With DFT (PBEsol), we obtain for Ag2ScSbS4 in P2/m, No. 10 an optical constant k at λ = 193 nm of 1.872.
Calculations on MoCaO4 in P4/nbm, No. 125 with r2SCAN meta-GGA (remark: doubtful: two programs disagree under PBEsol) yield an optical constant k at λ = 193 nm of 0.663.
With DFT (PBEsol), we obtain for Zr3Ca4O10 in I4/mmm, No. 139 an optical constant k at λ = 193 nm of 1.533.
Calculations on AgBaPO4 in I-4, No. 82 with DFT (PBEsol) yield an optical constant k at λ = 193 nm of 0.696.